crystal  symmetry  method  net spin moment [μ_B/atom]
Zn2FeSbO6  R3  hybrid DFT (HSE06)  0.00